With DFT-PBE, we obtain for the Ti$_\text{Y}$ defect in orthorhombic AlYO$_{3}$ (Imma) (substituted fraction x = 1/8) a unit-cell edge length a of 5.254 Å, a lattice parameter b of 7.500 Å, a lattice constant c of 5.237 Å, a ⟨d⟩ from the doped site to its 5 NNs of 2.132 Å and a per-atom volume change ΔV/V$_{0}$ of -0.681 %.